Calculated properties

Task: estimate the rev-vdW-DF2 result for the band of the O-C stretch of CH3 bonded to O (the 2nd highest in wavenumber of 3 such; one mode per cell) at the reacting site before the step O-Hf(OMe)3* → O-HfH(OMe)2* + H2C=O (earlier: Hf(OMe)4 monomer binds at O-H and loses OMe as MeOH) on Q³ α-cristobalite SiO2(101) surface (4.9 SiOH nm⁻²) (slab model with a cell area of 1.6 nm²) (remark: not checked against measurements).
Answer: infrared intensity per cell for polarization perpendicular to the surface 31 km/mol